CaZn3O4 in Pm by r2SCAN meta-GGA -> net spin moment 0.00 μB per atom